Calculated properties

Calculations on HfCu2Si2 (I4/mmm) with DFT (r2SCAN) yield a volume of 14.0 Å³ per atom.